With r2SCAN+rVV10, we obtain for iron gold arsenide (Fe2Au5As3) (P1) a formation energy of 0.06 eV per atom.
Calculations on manganese cadmium nitride (Mn3CdN) (Pm-3m) with r2SCAN yield a crystal density of 7.28 g/cm^3, a ΔE vs. competing phases of 6 meV/atom, an atomization energy per atom of 3.41 eV per atom and a total density of states (TDOS) at EF of 0.36 per eV per atom.